{"formula": "Sr₃SbN", "sg": "P6₃/mmc", "xc": "HSE06 with spin–orbit coupling", "intrinsic σ/τ at 900 K [×10¹⁸ per Ω m s]": 0.00064}
{"formula": "Bi3IrO7", "sg": "Cmcm", "xc": "DFT-r2SCAN", "EFG Vzz (Ir) [×10²¹ V/m²]": 10.3, "ηQ(Ir)": 0.99, "absolute value of eQV_zz/h at the iridium nucleus [MHz]": 203, "highest Ir NQR frequency [MHz]": 117}
{"formula": "Ni0.625Zn0.375WO4", "sg": "P2/c", "case": "random alloy", "xc": "r²SCAN+U", "net spin magnetization [Bohr magnetons per atom]": 0.00}
{"formula": "Ru(0001)–SiO₂(0001) (quartz structure) interface", "xc": "r²SCAN+rVV10", "interfacial distance [angstrom]": 3.21}